HfNb<sub>2</sub>WC<sub>3</sub> (space group R3m), under an applied pressure of 1.5 GPa by r2SCAN -> computed band gap 0.00 eV
1T-TaS<sub>2</sub> by HSE06+D3(BJ) -> computed band gap 0.00 eV
YbMn<sub>2</sub>Ge<sub>2</sub> (space group I4/mmm), (001) plane strained biaxially by -0.8% by r2SCAN (remark: not the ground state) -> lattice constant a 4.118 Å, lattice constant c 10.92 Å, density 7.680 g/cm³, mean distance to the nearest neighbour 2.654 Å, shortest distance from Yb to its first shell of neighbours 3.173 Å, longest distance from Yb to its first shell of neighbours 3.419 Å [experiment: unstrained YbMn2Ge2 (CeAl2Ga2 type, I4/mmm): a = 4.067, c = 10.871 Å]
MgSn<sub>3</sub> (space group Pm-3m) by HSE06 -> computed band gap 0.00 eV